Calculated properties

- t-HfO2 (101) slab in vacuum (P42/nmc, 6 cation layers), hkl for a 3.6 × 3.6 × 5.2 Å cell, adsorbate-free, 1 Hf → Ca substitution + 1 O vacancy per 45 Å² cell, Ca in cation layer 1 from the surface: LDA on r2SCAN+rVV10 geometries (remark: not checked against measurements; includes the doped film's leaving its phase) solution energy (taking up rock-salt CaO and giving off monoclinic HfO2) -2.068 eV per Ca, vacuum-level step change ΔΔE_vac (doped minus undoped, dopant side minus opposite side) 1.41 eV